With r²SCAN, we obtain for FeNbO2Se2 (P2/m) (no spin) (remark: doubtful) a density of states within about 0.4 eV of the Fermi level of 0.678 states/eV per atom.

Calculations on Sb (Pm-3m) (started as P21/m) with r2SCAN+D3(BJ) (remark: doubtful) yield a density of states within about 0.4 eV of the Fermi level of 0.521 states/eV per atom.

With LDA, we obtain for Hg3ZnS2Se2 (Cm) a volume of 25.3 Å³/atom.

With SCAN, we obtain for Zn2CaP2 (P-3m1, #164) (-1% (0001) biaxial strain) a hole mass (harmonic mean over directions) of 0.242 m_e, an energy relative to the unstrained cell of 2.386 meV/atom and a mean in-plane stress, positive in tension of -1.956 GPa.

Calculations on zinc-blende CdO (+2% (110) biaxial strain) with PBEsol yield an energy relative to the unstrained cell of 4.395 meV/atom and a mean in-plane stress, positive in tension of 2.354 GPa.

Calculations on Sn3PbO8 (Cmmm, #65) with SevenNet-0 (machine-learned potential) yield a volume of 13.1 Å³/atom.

With PBEsol, we obtain for GaIn3P3As (Pmm2, #25) (+1.2% (001) biaxial strain) a calculated smallest direct gap of 0.356 eV.

With LDA, we obtain for NbTiSr2O6 (P4/mmm, #123) a lowest optical phonon at the zone centre (negative if imaginary) of -93.50 cm⁻¹.